formula & symmetry & system & method & remark & result \\
\hline
InGaZnO4 (R3m) with Sn on 11.1% of the In sites (1.4×10²¹ cm⁻³) & - & crystal with Ga and Zn in separate layers, periodic array of neutral dopants, at the undoped r2SCAN lattice, no spin-orbit coupling & TASK on r²SCAN geometries & the same calculation in HSE06 missed its lab check & c-axis optical effective mass of the undoped host at the same electron density in the rigid-band approximation 0.557 mₑ; optical effective mass normal to c of the undoped host at the same electron density in the rigid-band approximation 0.444 mₑ \\
amorphous SiO$_2$ surface with an OH density of 4.1 nm⁻² & - & reaction O-[C5H13O2Si]* + Mo(NtBu)2(NMe2)2 → O-Mo(NtBu)2(NMe2)* + [C5H13O2Si]NMe2 (Mo(NtBu)2(NMe2)2 = bis(tert-butylimido)bis(dimethylamido)molybdenum) at a full inhibitor layer of trimethoxy(propyl)silane (bound by Si(nPr)(OMe)3 + H* → SiC5H13O2* + CH4O; 2.8 per nm²), less one molecule per cell,, in-plane cell area 1.45 nm² & r²SCAN+rVV10 & an unconfirmed saddle; one patch of a glass that a learned potential made; the slab has a lower form & reacting Si-N distance at the transition state 1.86 Å; reacting Mo-O distance at the transition state 2.49 Å; reacting Si-O distance at the transition state 2.20 Å; reacting Mo-N distance at the transition state 2.21 Å \\
(001) facet of CuCl$_2$ & - & ligand transfer Cl* + H(Me2amd) → Me2amd* + HCl (Me2amd = N,N'-dimethylacetamidinate), which hands Me2amd to a top Cu atom (originally bonded to 4 Cl), 1.67 nm² slab cell & r²SCAN+rVV10 & this method missed its lab check on barriers; a higher saddle may lie on the way; a lower magnetic state may exist; a lower path may exist; a surface atom is also pulled from its site; its electronic state is in doubt; the product has a lower form; the saddle may be that of another motion & max_(i<j) (E$_j$ − E$_i$) along the reaction path, including desorption 2.26 eV \\
InAs (F-43m) with Sn on 6.25% of the In sites (1.1×10²¹ cm⁻³) & - & periodic array of neutral dopants, at the undoped r2SCAN+rVV10 lattice, no spin-orbit coupling & DFT-r2SCAN & not checked against measurements & penetration of the Fermi level into the rigid conduction band of the undoped host filled with as many electrons 1.450 eV; Fermi-level DOS of the undoped crystal in the rigid-band approximation (RBA) at the same electron density n 5.3e+21 per eV per cm³ \\
amorphous Si$_3$N$_4$ surface with 4.3 NH$_2$ nm⁻² and 4.3 NH nm⁻² & - & reaction [C5HF6O2]* + RuO4 → [C5HF6O2]O2RuO2* at a full inhibitor layer of hexafluoroacetylacetone (enol) (bound by Hhfac + NH2* → C5HO2F6* + NH3; 1.7 per nm²), in-plane cell area 1.16 nm² & optB88-vdW//r²SCAN+rVV10 & not checked against measurements; its edge-sharing tetrahedra may be unusually reactive; its electronic state is in doubt; one patch of a glass that a learned potential made; the slab has a lower form & energy change of reaction from isolated reactants to adsorbed products -0.91 eV \\
CH⁻ + CF fragmentation channel in DEA to gaseous C$_2$HF & - & parent molecule: fluoroacetylene & PBE0-D3(BJ)//ωB97X-D3(BJ) & not checked against measurements & thermochemical threshold at 0 K 6.25 eV \\
TiSi2 & Fddd & Ag migration by the vacancy mechanism, on Si's site, paired with a vacancy of Si, axes a < b < c & PBEsol on r²SCAN geometries & not checked against measurements & binding energy of the solute–vacancy pair (positive values mean binding) 0.63 eV \\
bare Cu(111) & - & one impact of a neutral 50 eV Ar atom, incident along the normal, aimed at a point 0.1 Å from the middle of the widest gap between the top atoms, on a line that passes 1.36 Å from Cu at the top and 1.47 Å from Cu at the top, slab at 0 K, at the moment of the greatest force on the projectile & r²SCAN molecular dynamics & one trajectory, not a mean & force experienced by the projectile 30.6 eV/Å; nearest-neighbour projectile–Cu separation d$_{NN}$ 1.55 Å; projectile depth coordinate measured from the host's highest atom (positive into the solid) -0.62 Å; projectile kinetic energy 30.05 eV \\
gaseous ZnH(NHtBu) & - & name: (tert-butylamido)hydridozinc & ωB97M-V//ωB97X-D3(BJ) & - & N 2p contribution to the orbital from which the electron is removed in vertical ionisation 82 %; C 2p contribution to the orbital from which the electron is removed in vertical ionisation 9 %; √⟨r²⟩ of the orbital emptied upon vertical ionization 1.5 Å \\
rs-AlN with 16.7 cation% B & - & fully relaxed Al$_{40}$B$_8$N$_{48}$ supercell, one special quasi-random structure & DFT-PBEsol & the same calculation in r2SCAN+rVV10 missed its lab check & total energy difference with respect to the wurtzite phase 338.5 meV per formula unit \\
reaction SiC* → C* + Si* on Al-terminated Al$_3$Ta(110) & - & - & rev-vdW-DF2 & not checked against measurements & surface reaction energy ΔE, each adsorbate in its own cell 1.28 eV \\
[Ni(C$_2$H$_8$N$_2$)(H$_2$O)$_4$]²⁺(aq) ⇌ [Ni(C$_2$H$_8$N$_2$)(OH)(H$_2$O)$_3$]⁺(aq) + H⁺(aq) & - & ligand, in any protonation state: ethylenediamine & ωB97M-V/C-PCM//B3LYP-D4 with no outer waters and a literature proton hydration energy & the same calculation in ωB97M-V/SMD missed its lab check & ionisation constant pKa at 25 °C 10.2 \\
isolated slab with 7 metal-atom layers built from bulk Fm-3m ZrO$_2$ in the (110) orientation & - & clean slab with symmetry constraints & r²SCAN+rVV10 & not checked against measurements; keeps its phase only while its symmetry is held & effective coordination number (ECoN) of cation layer 1, counted from the surface (average of the two surfaces) 5.7; effective coordination number (ECoN) of cation layer 2, counted from the surface (average of the two surfaces) 7.6; effective coordination number (ECoN) of cation layer 3, counted from the surface (average of the two surfaces) 7.9; effective coordination number (ECoN) of cation layer 4, counted from the surface (average of the two surfaces) 8.0 \\
silicon oxycarbide (amorphous, 9 at% C, 0 at% H, model formula Si$_{42}$C$_{10}$O$_{64}$) & - & reaction Si-O + NH3 → Si-NH2 + H-O of one molecule with one Si-O bond, molecule alongside, prior to cleavage of one 1.67 Å bond chosen for its low-lying saddle point, between the attacked Si (bonded to 4 O) and the leaving O (bonded to 2 Si, angle at O 158°) & r²SCAN+rVV10 & the glass is a bond-switching model; other bonds change too & atoms-in-molecules (AIM) charge on the Si undergoing attack 3.26 e; partial charge (Bader) on the leaving O -1.64 e; Bader effective charge of the N atom originating from the molecule -1.29 e; Bader charge q(H) of the transferred atom 0.46 e \\
anatase TiO$_2$ & - & substitutional Cu impurity at the Ti site, charge +2, spin 5/2, about Cs symmetry, nucleus: Ti with 6 O at 1.83 to 2.32 Å, 3.33 Å from the atom with the most spin & PBEsol on HSE06 geometries & a lower, rearranged state exists & Voronoi atomic spin population ρ -0.034 electrons \\
gas-phase dissociative ionization e⁻ + Ni(CO)(CNMe) → Ni(CO)⁺ + CNMe + 2 e⁻ & - & CNMe: methyl isocyanide & CCSD(T)//ωB97X-D3(BJ) & not checked against measurements; some of this molecule's thresholds have a large triples correction & thermochemical threshold at 0 K 9.95 eV \\
an isolated pair of neutral Be and Cs atoms & - & lowest electronic state found, spin-unrestricted & scalar-relativistic r²SCAN & - & number of excess majority-spin electrons at a distance of 0.4 Å 3; number of excess majority-spin electrons at a distance of 0.45 Å 3; number of excess majority-spin electrons at a distance of 0.5 Å 3; number of excess majority-spin electrons at a distance of 0.6 Å 3; number of excess majority-spin electrons at a distance of 0.7 Å 3; number of excess majority-spin electrons at a distance of 0.8 Å 3 \\
Si & - & N interstitial, defect charge +1, carrier-phonon scattering not included & HSE06 (partly with r²SCAN force constants) + T-matrix and Boltzmann transport & the same calculation in r2SCAN missed its lab check on dopants that give free carriers; from a small supercell, whose images affect the defect strongly & κ$_{ph}$ (T = 300 K, n$_{def}$ = 1 × 10¹⁷ cm⁻³) 173 W m⁻¹ K⁻¹; κ$_L$ at 300 K with 1 × 10¹⁸ defects/cm³ 169 W m⁻¹ K⁻¹; κ$_{lat}$(300 K) at a defect concentration of 1×10¹⁹ cm⁻³ 142 W m⁻¹ K⁻¹; lattice thermal conductivity (LTC) with 1 × 10^20 defects/cm^3 at T = 300 K 78.6 W m⁻¹ K⁻¹ \\
anatase TiO$_2$:Sc,H (1 Sc replacing Ti, 1 interstitial H, 16-formula-unit cell) & - & lowest in energy of the arrangements tried, cell shape and volume relaxed & r²SCAN+rVV10 & this method missed its lab check; the rutile cell can't hold a distortion that may lower it; these methods wrongly put other TiO2 phases below rutile & energy difference ΔE relative to the rutile structure 6.6 meV per formula unit \\
CaAu2 & Imma & r2SCAN structure, axes a < b < c & DFT-PBEsol & - & areal ballistic conductance for transport normal to the (001) plane 0.484 ×10¹⁵ S/m²; areal ballistic conductance for transport normal to the (100) plane 0.532 ×10¹⁵ S/m²; areal ballistic conductance for transport normal to the (010) plane 0.381 ×10¹⁵ S/m²; areal ballistic conductance for transport normal to the (110) plane 0.526 ×10¹⁵ S/m²; areal ballistic conductance for transport normal to the (101) plane 0.528 ×10¹⁵ S/m²; areal ballistic conductance for transport normal to the (011) plane 0.436 ×10¹⁵ S/m² \\
H$_3$PO$_4$-induced splitting of the Si–N bond in a water-solvated silicon nitride cluster (Si(NH$_2$)$_2$(OH)-NH$_2$) & - & microsolvated by 3 extra waters, 1 mol/L etchant, associative route & LC-ωPBE-D3(BJ)/SMD//B3LYP-D4 & this method missed its lab check; ωB97M-V's Si-N barriers are far below those from measured etch rates & largest free energy barrier at 25 °C measured from the reactants or any preceding minimum 48.5 kJ mol⁻¹; log10(k$_{Eyring}$/s⁻¹) per bond at 25 °C with 1 mol/L etchant 4.3 \\
Hf(MeCp)2Me(OMe) adsorbed on W(110), with half a layer of O in threefold hollows (2×1) & - & coverage 0.59 per nm², intact & r²SCAN+rVV10 & at best metastable, as a reacted form is lower in r2SCAN+rVV10 & surface deformation energy 0.15 eV; distortion energy of the adsorbate, E$_{dist}$,ads 1.42 eV; interaction energy between the deformed adsorbate and the deformed surface -3.18 eV; non-local van der Waals contribution to the adsorption energy -0.94 eV \\
4H-SiC & - & Ti interstitial, 4H polytype, charge +3, spin 1/2, about Cs symmetry, nucleus: Si with 4 C at 1.77 to 2.04 Å and 1 Ti at 2.31 Å, 2.31 Å from the atom with the most spin, mean of 2 alike & PBEsol on HSE06 geometries & a mean over unlike nuclei or directions; the isotropic part lacks core polarization & Fermi-contact hyperfine coupling a for silicon-29 3.07 MHz; anisotropic HF interaction constant b for ²⁹Si (defined by A∥ = a + 2b) -1.35 MHz \\
amorphous In-Ga-O with In:Ga = 1:1 & - & O atom (neighbours Ga at 1.86 Å (which has 3 O), In at 2.21 Å (6 O), In at 2.21 Å (6 O), In at 2.40 Å (6 O); 3.1 Å from the defect) at an O vacancy (charge +1; the missing O was bonded to 1 In and 2 Ga; nearest metals Ga at 1.7 Å, In at 1.9 Å, Ga at 2.5 Å, Ga at 3.3 Å and In at 3.4 Å) & DFT-r2SCAN & a learned potential made the glass; this form is never the stable one in HSE06 & s-orbital spin population in the atom's PAW sphere 0.003 electrons; p-electron spin moment of the atom within its PAW sphere 0.035 electrons \\
bare (110)-oriented molybdenum surface & - & surface Mo atom (bonded to 10 Mo, and to Br of the adsorbate; level with the adsorbate-free surface's top heavy atom; one of 2 alike) beside intact adsorbed HBr, surface coverage 0.89 nm⁻² & PBEsol ΔSCF on r²SCAN+rVV10 geometries & at best metastable, as a reacted form is lower & Mo 3d5/2 core-level binding energy relative to E$_F$ (calibrated against one experimental peak) 227.72 eV; Mo 3d5/2 binding energy shift relative to the substrate peak -0.18 eV \\
gas-phase protolysis Rh(cod)Cp + HCOOH → Rh(HCOO)(cod) + CpH & - & cod: 1,5-cyclooctadiene & transition-state theory with Eckart tunneling on ωB97M-V//ωB97X-D3(BJ) & this method missed its lab check on rates; part of the path wasn't followed, so the barrier may be higher & log₁₀ reaction probability per collision (100 °C, high-pressure limit) -20.0; log₁₀ reaction probability per collision (200 °C, high-pressure limit) -17.1; log₁₀ reaction probability per collision (300 °C, high-pressure limit) -15.2; log₁₀ reaction probability per collision (400 °C, high-pressure limit) -13.8 \\
C15 Laves phase BaPd2 & Fd-3m & r2SCAN structure & PBEsol + Boltzmann transport with a constant mean free path & the same calculation in r2SCAN missed its lab check; the mean Hall coefficient's sign depends on the scattering that is assumed & initial slope dρ_H/dB of the ordinary Hall resistivity at 295 K (negative if electron-like) -35.6 ×10⁻¹⁰ m³/C \\
gas-phase abstraction Pt(CH3)2(cod) + H → Pt(cyclo[CH2CH2CHCHCH2CHCHCH])(CH3)2 + H2 & - & cod: 1,5-cyclooctadiene & ωB97M-V//ωB97X-D3(BJ) & this method missed its lab check on activation energies & 298 K activation enthalpy for the doublet channel measured from the separated-reactant asymptote 18.2 kJ mol⁻¹ \\
a-MoO$_3$ with 4.1 OH/nm² (Mo native oxide model) & - & reaction Mo(cht)(CO)3 → Mo(cht)(CO)2* + CO (Mo(cht)(CO)3 = tricarbonyl(cycloheptatriene)molybdenum), in-plane cell area 1.46 nm² & rev-vdW-DF2//r²SCAN+rVV10 & r2SCAN+rVV10 missed its lab check on barriers; from a constrained structure, not a true saddle; one patch of a glass that a learned potential made & transition-state level, with the zero of energy at the separated reactants -0.59 eV \\
gas-phase dissociative electron attachment e⁻ + tBuSH → CH3C(CH2)(CH3)SH⁻ (as loosely held pieces) + H & - & parent molecule: tert-butanethiol & CCSD(T)//ωB97X-D3(BJ) & not checked against measurements & thermochemical threshold at 0 K 2.01 eV \\
reaction CoCp2(g) → Co(s) + 15/2 C(s) + 5/2 CH4(g) & - & - & rev-vdW-DF2 & this method missed its lab check, putting depositions too far uphill & reaction energy without zero-point or thermal corrections -5.00 eV; reaction Gibbs energy at 200 °C with all gaseous species at partial pressures of 1 bar -5.66 eV; reaction Gibbs energy at 300 °C with all gaseous species at partial pressures of 1 bar -5.79 eV; reaction Gibbs energy at 400 °C with all gaseous species at partial pressures of 1 bar -5.90 eV \\
LiTaO$_3$ & R3c & LiNbO$_3$ structure, under uniaxial compressive stress along [10-10] & DFT-PBEsol & - & compressive Cauchy stress at a compressive strain of 12% 28.3 GPa; compressive Cauchy stress at a compressive strain of 14% 33.8 GPa; compressive Cauchy stress at a compressive strain of 16% 39.3 GPa \\